First-principles data

Task: estimate the vdW-DF-cx result for Hf4Ir [Ibam].
Answer: DOS near E_F (about ±0.2 eV) 1.162 states/eV per atom

Q: What does HSE06 give for hexagonal tantalum diboride (+2.4% shear strain between [0001] and [11-20])?
A: The DOS near E_F (about ±0.2 eV) is 0.272 states/eV per atom and the mean Fermi speed is 10.54 10⁵ m/s.

Q: What does HSE06 give for NbPSe [P4/nmm] (on the lattice of UPSe)?
A: The DOS near E_F (about ±0.2 eV) is 0.382 states/eV per atom.

Task: estimate the LDA result for L12 Ru3Nb [Pm-3m].
Answer: DOS near E_F (about ±0.2 eV) 1.142 states/eV per atom and mean Fermi speed 4.718 10⁵ m/s

Task: estimate the OFR2 result for BiTe [Fm-3m] (+0.75% biaxial strain in the (001) plane).
Answer: DOS near E_F (about ±0.2 eV) 0.801 states/eV per atom, mean Fermi speed 11.56 10⁵ m/s, elastic strain energy 1.634 meV per atom and mean in-plane stress (negative in compression) 1.011 GPa

Q: What does HSE06 give for IrLaAs [I4_1md] (-4.5% uniaxial strain along [100]) (remark: doubtful: the average over energy may be far from the value at the Fermi level itself, and can even change the other way)?
A: The DOS near E_F (about ±0.2 eV) is 0.313 states/eV per atom.

Q: What does LDA give for Ir5Ag [P4/mmm]?
A: The DOS near E_F (about ±0.2 eV) is 0.916 states/eV per atom.

Q: What does TPSS give for InWO4 [Cmmm] (+2% uniaxial strain along [010])?
A: The DOS near E_F (about ±0.2 eV) is 0.212 states/eV per atom.

Q: What does PBEsol give for Sn3Mg4 [Immm] (at 1 GPa)?
A: The DOS near E_F (about ±0.2 eV) is 0.398 states/eV per atom.

Q: What does LDA+SOC give for SnAlFe [I4mm]?
A: The DOS near E_F (about ±0.2 eV) is 0.371 states/eV per atom, the largest atomic spin magnetic moment is 1.085 Bohr magnetons and the largest absolute orbital contribution to an atom's magnetic moment is 0.043 Bohr magnetons.

Q: What does EV93 give for Bi2NiGd [P4/nmm]?
A: The DOS near E_F (about ±0.2 eV) is 0.664 states/eV per atom, the spin polarisation of the electronic states near the Fermi level is -11.32 % and the largest atomic spin magnetic moment is 6.760 Bohr magnetons.

Q: What does PBEsol give for KTcCl6 [R-3m] (+2.25% shear strain between [1-100] and [11-20])?
A: The DOS near E_F (about ±0.2 eV) is 1.299 states/eV per atom, the elastic strain energy is 0.080 meV per atom and the shear component of the stress tensor is 0.059 GPa.

Task: estimate the rev-vdW-DF2 result for GaNb2Cl6 [C2/m].
Answer: DOS near E_F (about ±0.2 eV) 0.170 states/eV per atom

Q: What does PBEsol give for Hf2WCr2Mo [C2/m]?
A: The DOS near E_F (about ±0.2 eV) is 0.551 states/eV per atom.

Q: What does PBEsol give for IrRu [P-3m1] (-2% biaxial strain in the (0001) plane) (remark: doubtful: the average over energy may be far from the value at the Fermi level itself, and can even change the other way)?
A: The DOS near E_F (about ±0.2 eV) is 0.873 states/eV per atom.

Task: estimate the TM result for InWCa2O6 [Fm-3m] (remark: doubtful: the average over energy may be far from the value at the Fermi level itself, and can even change the other way).
Answer: DOS near E_F (about ±0.2 eV) 0.715 states/eV per atom

Q: What does PBEsol give for Zr4TiHfSi4 [P4/m] (+2% biaxial strain in the (001) plane)?
A: The DOS near E_F (about ±0.2 eV) is 0.860 states/eV per atom, the elastic strain energy is 9.904 meV per atom and the mean in-plane stress (negative in compression) is 4.318 GPa.

Task: estimate the r2SCAN result for TaZr5SiC3 [P3m1].
Answer: DOS near E_F (about ±0.2 eV) 0.518 states/eV per atom

Task: estimate the SCAN+rVV10 result for NbSc2As3 [I4/mmm] (remark: doubtful: the cell isn't fully relaxed).
Answer: DOS near E_F (about ±0.2 eV) 0.531 states/eV per atom

Task: estimate the PBEsol result for Cu2CaO3 [Cmmm].
Answer: DOS near E_F (about ±0.2 eV) 0.326 states/eV per atom, G_Hill 48.78 GPa, Young's modulus (Voigt–Reuss–Hill average) 128.5 GPa, Voigt-Reuss-Hill Poisson ratio ν_VRH 0.317, polycrystalline longitudinal elastic wave velocity v_l 5.985 km s⁻¹ and shear sound speed (polycrystalline) 3.097 km s⁻¹

Task: estimate the LDA result for BiInCoNi3 [P-6m2].
Answer: DOS near E_F (about ±0.2 eV) 0.758 states/eV per atom

Task: estimate the HSE06 result for Au3Ag5 [P2/m].
Answer: DOS near E_F (about ±0.2 eV) 0.213 states/eV per atom

Q: What does PBEsol give for CoCu4Al2 [R-3m]?
A: The DOS near E_F (about ±0.2 eV) is 0.481 states/eV per atom, the spin polarisation of the electronic states near the Fermi level is -11.53 % and the largest atomic spin magnetic moment is 0.637 Bohr magnetons.

Q: What does LDA give for Nb6CoPt [Pm-3]?
A: The DOS near E_F (about ±0.2 eV) is 1.092 states/eV per atom, the spin polarisation of the electronic states near the Fermi level is 6.13 % and the largest atomic spin magnetic moment is 0.348 Bohr magnetons.